With HISS, we obtain for a silicon dangling bond back-bonded to three oxygen atoms near the interface of SiO2 with Si(111) (z = 4.8 Å into amorphous SiO2, with z = 0 at interface 2) (remark: one site in one model; the same calculation in HSE06 missed its lab check) an E(+1/0) − E_V, with E_V of Si of 0.15 eV.